DFT results

* cubic IrPTe [P2$_1$3]: DFT (PBEsol) (remark: without LO-TO splitting) highest phonon wavenumber at q = 0 (without LO–TO splitting) 379 cm-1
* hexagonal Nb$_2$PtGa$_3$ [P6$_3$/mmc]: PET-MAD-S 1.6 (machine-learned potential) (remark: without LO-TO splitting) highest phonon wavenumber at q = 0 (without LO–TO splitting) 320 cm-1
* cubic Ti$_6$CSb$_2$ [Fm$\bar{3}$m]: PET-OMat-S (machine-learned potential) (remark: without LO-TO splitting) highest phonon wavenumber at q = 0 (without LO–TO splitting) 566 cm-1
* orthorhombic BaCu$_2$Ga$_5$ [Immm]: PET-OMat-S (machine-learned potential) (remark: without LO-TO splitting) highest phonon wavenumber at q = 0 (without LO–TO splitting) 248 cm-1
* orthorhombic RhPt$_2$B [Pmmn]: SevenNet-l3i5 (machine-learned potential) (remark: without LO-TO splitting) highest phonon wavenumber at q = 0 (without LO–TO splitting) 534 cm-1
* Ti6MnP2 [P-62m]: PET-OMat-S (machine-learned potential) (remark: without LO-TO splitting) highest phonon wavenumber at q = 0 (without LO–TO splitting) 341 cm-1
* monoclinic Ti$_2$TaAl$_9$ [C2/m]: PET-MAD-S 1.6 (machine-learned potential) (remark: without LO-TO splitting) highest phonon wavenumber at q = 0 (without LO–TO splitting) 375 cm-1
* LaSnSe [P4/nmm]: PET-OMat-S (machine-learned potential) (remark: without LO-TO splitting) highest phonon wavenumber at q = 0 (without LO–TO splitting) 151 cm-1
* tetragonal Pt$_4$ZnAl$_3$ [I4/mmm]: PET-MAD-S 1.6 (machine-learned potential) (remark: without LO-TO splitting) highest phonon wavenumber at q = 0 (without LO–TO splitting) 336 cm-1
* monoclinic Ir$_2$In$_5$ [C2/c]: PET-OMAD-S (machine-learned potential) (remark: without LO-TO splitting) highest phonon wavenumber at q = 0 (without LO–TO splitting) 222 cm-1
* CsRbTe3 [Cmc21]: PET-OMat-S (machine-learned potential) (remark: without LO-TO splitting) highest phonon wavenumber at q = 0 (without LO–TO splitting) 162 cm-1
* hexagonal V$_4$AuAsN$_2$ [P$\bar{6}$m2]: DFT (PBEsol) (remark: without LO-TO splitting) highest phonon wavenumber at q = 0 (without LO–TO splitting) 620 cm-1
* orthorhombic Ni$_5$In [Cmmm]: DFT (PBEsol) (remark: without LO-TO splitting) highest phonon wavenumber at q = 0 (without LO–TO splitting) 270 cm-1
* rhombohedral Ba$_2$CaAu [R3m]: PET-MAD-S 1.6 (machine-learned potential) (remark: without LO-TO splitting) highest phonon wavenumber at q = 0 (without LO–TO splitting) 151 cm-1
* orthorhombic In$_5$P$_2$Sb$_3$ [Immm]: SevenNet-l3i5 (machine-learned potential) (remark: without LO-TO splitting) highest phonon wavenumber at q = 0 (without LO–TO splitting) 185 cm-1
* orthorhombic CoPt$_2$Ni [Pmm2]: DFT (PBEsol) (remark: without LO-TO splitting) highest phonon wavenumber at q = 0 (without LO–TO splitting) 235 cm-1
* rhombohedral PtAuBi$_2$ [R$\bar{3}$m]: PET-OMAD-S (machine-learned potential) (remark: doubtful: it relaxed to a cell whose proportions differ from the given one's by over 8%; without LO-TO splitting) highest phonon wavenumber at q = 0 (without LO–TO splitting) 111 cm-1
* monoclinic Tl$_5$BiSe$_4$ [C2/m]: DFT (PBEsol) (remark: without LO-TO splitting) highest phonon wavenumber at q = 0 (without LO–TO splitting) 147 cm-1
* trigonal PtAgBi$_2$ [P$\bar{3}$m1]: DFT (PBEsol) (remark: without LO-TO splitting) highest phonon wavenumber at q = 0 (without LO–TO splitting) 164 cm-1
* tetragonal Hf$_5$NbIn$_2$ [I4/mmm]: DFT (PBEsol) (remark: without LO-TO splitting) highest phonon wavenumber at q = 0 (without LO–TO splitting) 173 cm-1
* Ta3VW2 [P4/mmm]: DFT (PBEsol) (remark: without LO-TO splitting) highest phonon wavenumber at q = 0 (without LO–TO splitting) 241 cm-1
* orthorhombic Mg$_2$Pd$_5$Al [Pbam]: DFT (PBEsol) (remark: without LO-TO splitting) highest phonon wavenumber at q = 0 (without LO–TO splitting) 326 cm-1
* rhombohedral YInSe$_2$ [R3m]: MACE-MPA-0 (machine-learned potential) (remark: without LO-TO splitting) highest phonon wavenumber at q = 0 (without LO–TO splitting) 196 cm-1
* Ta2Nb3Ru [Cmmm]: SevenNet-0 (machine-learned potential) (remark: without LO-TO splitting) highest phonon wavenumber at q = 0 (without LO–TO splitting) 168 cm-1
* rhombohedral Hg$_3$Zn$_2$Te$_5$ [R3m]: SevenNet-0+D3(BJ) (machine-learned potential) (remark: without LO-TO splitting) highest phonon wavenumber at q = 0 (without LO–TO splitting) 167 cm-1
* Hg3S2Se [Cc]: DFT (PBEsol) (remark: without LO-TO splitting) highest phonon wavenumber at q = 0 (without LO–TO splitting) 274 cm-1
* HfTiAg2 [P4mm]: PET-OMAD-S (machine-learned potential) (remark: without LO-TO splitting) highest phonon wavenumber at q = 0 (without LO–TO splitting) 250 cm-1
* orthorhombic Sc$_2$Cu$_2$Sn [Cmmm]: SevenNet-0 (machine-learned potential) (remark: without LO-TO splitting) highest phonon wavenumber at q = 0 (without LO–TO splitting) 208 cm-1
* trigonal Mg$_2$Pd$_3$Sn [P$\bar{3}$m1]: PET-OMat-S (machine-learned potential) (remark: without LO-TO splitting) highest phonon wavenumber at q = 0 (without LO–TO splitting) 250 cm-1
* rhombohedral Sb$_2$S$_2$Te [R$\bar{3}$m]: PBEsol+D3 (remark: doubtful: it relaxed to a cell whose proportions differ from the given one's by over 8%; without LO-TO splitting) highest phonon wavenumber at q = 0 (without LO–TO splitting) 263 cm-1
* monoclinic Ca$_2$BiF [P2$_1$/c]: PET-MAD-S 1.6+D3(BJ) (machine-learned potential) (remark: without LO-TO splitting) highest phonon wavenumber at q = 0 (without LO–TO splitting) 382 cm-1
* rhombohedral In$_5$As$_2$Sb$_3$ [R$\bar{3}$m]: MACE-MPA-0 (machine-learned potential) (remark: without LO-TO splitting) highest phonon wavenumber at q = 0 (without LO–TO splitting) 109 cm-1